4H-carborundum, vanadium dopant on a Si site next to a C monovacancy, 4H polytype, charge +2, spin 1/2, on the hexagonal site of C and the quasi-cubic site of Si, about Cs symmetry, nucleus: C with 4 Si at 1.86 to 1.97 Å, 2.85 Å from the atom with the most spin by r²SCAN on HSE06 geometries (remark: in a test radical the isotropic part was over 25% off the all-electron value) -> isotropic ¹³C hyperfine coupling a 17.0 MHz, axial ¹³C hyperfine coupling b (A∥ = a + 2b) 3.31 MHz
cubic diamond (carbon), Ge–C defect pair (Ge_C–C_i), charge -1, spin 1/2, about Cs symmetry, nucleus: C with 4 C at 1.50 to 1.56 Å, 2.17 Å from the atom with the most spin, mean of 2 alike by DD-PBE0 on HSE06 geometries -> isotropic ¹³C hyperfine coupling a 42.9 MHz, axial ¹³C hyperfine coupling b (A∥ = a + 2b) 3.68 MHz, net spin on the atom (in its Voronoi cell) 0.033 electrons